Computed values

| formula | symmetry | case | functional | remark | surface energy [J/m2] |
|---|---|---|---|---|---|
| Fe2Pt3 | Fdd2 | (010) surface, 12.9 Å film | MS-PBEl | doubtful: it includes the strain energy of another functional's geometry | 1.89 |
| monoclinic cobalt diselenide | C2/m | (100)-oriented surface, 8.8 Å thick film | LDA | doubtful: it includes the strain energy of another functional's geometry | 0.80 |
| ReB2-type RuB2 | P63/mmc | (10-10) surface, 7.5 Å film | r2SCAN | - | 2.34 |
| tetragonal YZr4Ru5 | P4/mmm | (101)-oriented surface, 9.6 Å thick film | r2SCAN+rVV10 | - | 2.78 |
| cubic MgPtAs | F-43m | (110)-oriented surface, 10.7 Å thick film | HSE06 | doubtful: it includes the strain energy of another functional's geometry | 0.89 |
| orthorhombic BaSrGe3 | Cmcm | (001)-oriented surface, 8.4 Å thick film | PET-OMAD-S (machine-learned potential) | - | 0.52 |
| NiAs-type cobalt monoantimonide | P6_3/mmc | (11-20)-oriented surface, 5.7 Å thick film | HSE06 | doubtful: it includes the strain energy of another functional's geometry | 0.60 |
| hexagonal Zr2TiNbN4 | P-6m2 | (11-20)-oriented surface, 4.6 Å thick film | HSE06 | doubtful: it includes the strain energy of another functional's geometry | 2.52 |
| La2PdAl2 | C2/m | (110) surface, 8.4 Å film | OFR2 | doubtful: it includes the strain energy of another functional's geometry | 1.07 |
| trigonal Cs2KI3 | P-3m1 | (11-20)-oriented surface, 10.5 Å thick film | HSE12s | doubtful: it includes the strain energy of another functional's geometry | 0.14 |
| orthorhombic HfZrAs2S2 | Imm2 | (100)-oriented surface, 5.3 Å thick film | HISS | doubtful: it includes the strain energy of another functional's geometry | 1.31 |
| Nb2CuC | P63/mmc | (11-20) surface, 4.7 Å film | r2SCAN | - | 2.40 |